We ran r²SCAN+rVV10 on Sc7In3S12 (P-1) and found that its modulus of rigidity is 30 GPa and its Young's modulus E is 74 GPa.

We ran r²SCAN on monoclinic TaNi2Cu (C2/m, no. 12) and found that its modulus of rigidity is 73 GPa and its Young's modulus E is 196 GPa.

When β'-Mo9O26 is calculated with r²SCAN+U, the modulus of rigidity is 50 GPa and the Young's modulus E is 128 GPa.

We ran r²SCAN on hexagonal Ta2CuN (P63/mmc, no. 194) and found that its modulus of rigidity is 103 GPa and its Young's modulus E is 268 GPa.

We ran r²SCAN+rVV10 on rhombohedral Bi2Sb2Te3 (R-3m, no. 166) and found that its modulus of rigidity is 20.7 GPa and its Young's modulus E is 51.9 GPa.

When monoclinic FeV3N4 (Cm, no. 8) is calculated with r²SCAN, the modulus of rigidity is 109 GPa and the Young's modulus E is 290 GPa.

We ran r²SCAN+D4 on trigonal germanium(II) iodide (P-3m1, no. 164) and found that its modulus of rigidity is 9 GPa and its Young's modulus E is 23 GPa.

When triclinic NaMo2O5 (P-1, no. 2) is calculated with r²SCAN, the modulus of rigidity is 66 GPa and the Young's modulus E is 167 GPa.

We ran r²SCAN on Lu3Nb6C8 (P-31m) and found that its modulus of rigidity is 149 GPa and its Young's modulus E is 363 GPa.

When rhombohedral V2W3O14 (R-3m, no. 166) is calculated with r²SCAN+rVV10, the modulus of rigidity is 48 GPa and the Young's modulus E is 114 GPa.

When tetragonal Y10Pt5Bi (I422, no. 97) is calculated with r²SCAN, the modulus of rigidity is 23 GPa and the Young's modulus E is 63 GPa.

We ran r²SCAN+rVV10 on Ba3AlN3 (P21/c) and found that its modulus of rigidity is 26 GPa and its Young's modulus E is 69 GPa.